Calculated properties

With DFT-r2SCAN, we obtain for K2Zr2O5 (C2/m, No. 12) a theoretical density of 3.423 g/cc, an average nearest-neighbor distance of 2.108 Å, an a of 12.46 Å, a b-axis lattice constant of 3.969 Å, a c-axis length of 6.755 Å and a conventional unit-cell parameter β of 98.57 °. When K2Zr2O5 (β, Pnna) is measured, the density is 4.08 g/cm³ (single crystal, X-ray density).
With DFT-r2SCAN, we obtain for YLuPt2In4 (Amm2, No. 38) a theoretical density of 10.65 g/cc, an average nearest-neighbor distance of 2.809 Å, an a of 7.587 Å, a b-axis lattice constant of 4.388 Å, a c-axis length of 10.43 Å and a mean distance between the platinum site and the 9 closest atoms of 2.877 Å.
Calculations on BaSrPt2O6 (P3m1, No. 156) with DFT-r2SCAN yield a theoretical density of 7.768 g/cc, an average nearest-neighbor distance of 2.154 Å, an a of 5.616 Å, a c-axis length of 5.565 Å and a mean distance between the platinum site and the 6 closest atoms of 2.037 Å.
With DFT-PBEsol, we obtain for Cs2Ba2AsSb (P4mm, No. 99) a theoretical density of 4.356 g/cc, a c-axis length of 8.575 Å and a mean distance between the barium site and the 4 closest atoms of 3.345 Å.
Calculations on A15 triniobium tin ((110) in-plane biaxial strain of -1%) with DFT-r2SCAN yield a theoretical density of 8.892 g/cc, an average nearest-neighbor distance of 2.701 Å, a shortest bond length from Nb to its first coordination sphere of 2.612 Å, a largest Nb–ligand distance in the first coordination shell of 3.318 Å and a (110) out-of-plane strain of 1.498 %. When unstrained Nb3Sn (Cr3Si type, Pm-3n) is measured, the density is 8.95 g/cm³.
With DFT-r2SCAN, we obtain for Ti7FeN2 (Fm-3m) (remark: not the ground state) a theoretical density of 4.969 g/cc, an average nearest-neighbor distance of 2.231 Å, an a of 8.243 Å and a mean distance between the iron site and the 12 closest atoms of 2.914 Å.
With DFT-r2SCAN, we obtain for MgNi4Zn3 (P4/mmm, No. 123) a theoretical density of 7.885 g/cc, an average nearest-neighbor distance of 2.490 Å, an a of 3.871 Å, a c-axis length of 6.398 Å and a mean distance between the nickel site and the 12 closest atoms of 2.587 Å.
Calculations on Mo2Ag2CoAl3 (P4mm, No. 99) with DFT-r2SCAN yield a theoretical density of 7.534 g/cc, an average nearest-neighbor distance of 2.667 Å, an a of 3.770 Å, a c-axis length of 8.490 Å and a mean distance between the cobalt site and the 12 closest atoms of 2.750 Å.
Calculations on TlAlO2 (Ima2, No. 46) with DFT-HSE06 yield a theoretical density of 7.253 g/cc, an average nearest-neighbor distance of 2.000 Å, an a of 5.665 Å, a b-axis lattice constant of 7.868 Å, a c-axis length of 5.411 Å and a mean distance between the aluminum site and the 4 closest atoms of 1.765 Å.
Calculations on CrAu2Ni (I-4m2) with DFT-PBEsol yield a theoretical density of 14.51 g/cc, an average nearest-neighbor distance of 2.704 Å, an a of 3.825 Å, a c-axis length of 7.897 Å and a mean distance between the gold site and the 12 closest atoms of 2.734 Å.
Calculations on silver tetracyanoborate (AgBC4N4) (P-43m, No. 215) ((001) in-plane biaxial strain of +1.6%) with DFT-HSE06 yield a theoretical density of 1.907 g/cc, an average nearest-neighbor distance of 1.307 Å, a shortest bond length from N to its first coordination sphere of 1.151 Å, a largest N–ligand distance in the first coordination shell of 1.151 Å and a (001) out-of-plane strain of -2.849 %. Experiment gives unstrained AgBC4N4 (cubic, P-43m) a density of 1.964 g/cm³ (X-ray density).
With DFT-r2SCAN, we obtain for hexagonal titanium diboride a theoretical density of 4.504 g/cc, an average nearest-neighbor distance of 1.958 Å, an a of 3.027 Å, a c-axis length of 3.228 Å and a mean distance between the titanium site and the 12 closest atoms of 2.379 Å. Experimentally, it has a density of 4.5 g/cm³ (pore-free) and a = 3.03 Å.
With DFT-PBEsol, we obtain for Co2PdPt2 (C2/m, No. 12) a theoretical density of 15.39 g/cc, an average nearest-neighbor distance of 2.565 Å, an a of 8.797 Å, a b-axis lattice constant of 2.676 Å, a c-axis length of 6.520 Å and a conventional unit-cell parameter β of 120.3 °.
With DFT-r2SCAN, we obtain for MnCN2 (P63/mmc) (remark: not the ground state) a theoretical density of 3.410 g/cc, an average nearest-neighbor distance of 1.484 Å, an a of 3.345 Å, a c-axis length of 9.543 Å and a mean distance between the manganese site and the 6 closest atoms of 2.252 Å.
Calculations on CsGeBiI6 (P-31m, No. 162) with DFT-HSE06 yield a theoretical density of 4.335 g/cc, an average nearest-neighbor distance of 3.136 Å, an a of 8.037 Å and a c-axis length of 16.11 Å.
Calculations on SrPtPb (P63/mmc, No. 194) with DFT-r2SCAN yield a theoretical density of 10.16 g/cc, an average nearest-neighbor distance of 2.991 Å, an a of 4.809 Å, a c-axis length of 7.991 Å and a smallest separation between any lead atom and another atom of 2.777 Å.